Calculated properties

crystal, space group, theory, calculated band gap [eV]
YBi15O24, "Pm, #6", G0W0 with spin-orbit coupling, 2.69